Ru (space group Fm-3m), Ca_Ru at the ISF on the (111) plane, bulk site taken as the zero of energy by RPBE on rescaled r2SCAN geometries (VASP) (remark: not checked against measurements; the reference site may not be converged) => site energy at 1.1 Å from the fault center (hexagonal stacking) 0.822 eV, relative energy of the site with local cubic stacking at a distance of 3.2 Å from the middle of the fault 0.174 eV, relative energy of the site with local cubic stacking at a distance of 5.4 Å from the middle of the fault -0.121 eV
otherwise H-terminated Si(001)-(2×1), reaction H2O(g) → OH* + H* (dissociative adsorption) at the two atoms of one dimer (bare Ge and bare Ge), slab model with a 2.36 nm² lateral cell by transition-state theory on r2SCAN+rVV10 (remark: this method missed its lab check on barriers) => log10 of the gas-surface reaction rate in s⁻¹ per free site at a reactant gas pressure of 1 Torr and 400 °C 2.4, log10 of the gas-surface reaction rate in s⁻¹ per free site at a reactant gas pressure of 1 Torr and 600 °C 2.4, log10 of the gas-surface reaction rate in s⁻¹ per free site at a reactant gas pressure of 1 Torr and 800 °C 2.5, log10 of the gas-surface reaction rate in s⁻¹ per free site at a reactant gas pressure of 1 Torr and 1000 °C 2.5, log₁₀ of the first-order rate constant for reaction from the adsorbed state, in s⁻¹, at 400 °C 8.1, log₁₀ of the first-order rate constant for reaction from the adsorbed state, in s⁻¹, at 600 °C 8.9
pristine p(2×2)-reconstructed Si(100) with buckled dimers, N atom (bonded to 2 C and Hf, and to Si of the surface; one of 2 alike) of intact adsorbed HfCp(NMe2)3, surface concentration Γ = 0.85 nm⁻² by PBEsol ΔSCF on r2SCAN+rVV10 geometries (remark: its lab check passed, but had no case like this; partly dissociated, with a bond stretched by over 18%) => N 1s XPS binding energy referred to the vacuum level of the surface before adsorption and calibrated to a single measured peak 404.62 eV
fully strained GaP on Si(001), mean line of the regular P atoms inside the GaP in a stack by PBEsol ΔSCF on HSE06 geometries (remark: one small model of the interface) => P 2p3/2 core-level binding energy referenced to the Si VBM, calibrated against one measured line 129.06 eV
amorphous InGaZnO4 of low density (4.75 g/cm³), O atom (bonded to 3 In and 1 Ga; to 2 In, 1 Ga and 1 Zn without the defect; 3.57 Å from the defect) at an O vacancy (charge 0; the missing O was bonded to 2 In and 1 Zn; nearest metals In at 1.8 Å, Zn at 2.2 Å, In at 2.5 Å, Ga at 3.3 Å and In at 3.6 Å) by LAK on r2SCAN geometries (remark: such values missed their lab check; a learned potential made the glass; includes a lasting rearrangement of the glass) => C_Q (e²qQ/h) of ¹⁷O 2.42 MHz
Al(C2H5)2 + ScCl3 → Al(C2H5)2Cl + ScCl2 reaction with all species adsorbed on Al/Sc-terminated Al3Sc(111) by harmonic transition-state theory on r2SCAN+rVV10//rev-vdW-DF2 (remark: the same calculation in rev-vdW-DF2 missed its lab check on barriers; a lower path, on which other bonds change too, may exist; only an estimate, as no saddle converged) => log10 of the site-normalized forward rate constant in s⁻¹ at unit coverages, 200 °C 0.4, log10 of the site-normalized forward rate constant in s⁻¹ at unit coverages, 300 °C 2.5, log10 of the site-normalized forward rate constant in s⁻¹ at unit coverages, 400 °C 3.9, common logarithm of the rate constant of the back reaction in s⁻¹ per site, at 300 °C and unit coverages 9.1
a-HfO2 (6.7 OH/nm²), reaction O-[C5H13O2Si]* + Hf(NMe2)4 → O-Hf(NMe2)3* + [C5H13O2Si]NMe2* (Hf(NMe2)4 = tetrakis(dimethylamido)hafnium) at a full inhibitor layer of trimethoxy(propyl)silane (bound by Si(nPr)(OMe)3 + H* → SiC5H13O2* + CH4O; 2.5 per nm²), 1.19 nm² of surface per supercell by HSE06-D3(BJ)//r2SCAN+rVV10 (remark: not checked against measurements; from a constrained structure, not a true saddle; one patch of a glass that a learned potential made) => transition-state energy relative to the separated reactants 2.93 eV, activation barrier from the adsorbed state 3.63 eV
NiAl (space group Pm-3m), neutral Al vacancy, rich limits set by the pure elements or spontaneous vacancies, ignoring other compounds by RPBE on r2SCAN geometries (remark: not checked against measurements; the vacancy reconstructs) => formation energy under Ni-rich conditions 0.81 eV, formation energy under Al-rich conditions 1.86 eV
SiGe (space group F-43m) doped with In to 1.5×10²¹ cm⁻³ (6.25% substitution of Ge), ordered alloy, periodically repeated neutral dopants, lattice constants fixed at the undoped r2SCAN values, no SOC by TASK on r2SCAN geometries (remark: not checked against measurements) => valence band edge shift due to doping (lowest split component) -1.082 eV, Bloch spectral weight of the lowest level of the split VBM 9 %, doping shift ΔEv of the second-lowest-energy component of the split VB edge 0.286 eV, SW of the 2nd-lowest VBM sublevel 88 %
Ir3ScB (space group Pm-3m), structure optimized with r2SCAN by LAK + Boltzmann transport with a constant mean free path (remark: the same calculation in r2SCAN missed its lab check) => 295 K ordinary Hall coeff. (low field, − for electrons, + for holes) 0.330 ×10⁻¹⁰ m³/C
β-Si3N4, P(Si)-B(Si) pair, q = -1, S = 1/2, approximately C1 symmetry by DD-PBE0 on HSE06 geometries (remark: this charge is never the stable one) => net spin magnetization summed over all B sites 0.06 electrons, net spin magnetization summed over all N sites 0.36 electrons, net spin magnetization summed over all P sites 0.36 electrons, net spin magnetization summed over all Si sites 0.22 electrons
bare Rh(111), C atom (in C2H5Zn; bonded to 2 H, C and Zn) of the adsorbed product of the step ZnEt2 → ZnEt* + Et*, coverage 1.01 per nm² by RPBE ΔSCF on r2SCAN+rVV10 geometries (remark: its lab check passed, but had no case like this; the product may have lower forms) => binding energy of the C 1s photoemission line (zero at the Fermi level, calibrated using one measured line) 283.00 eV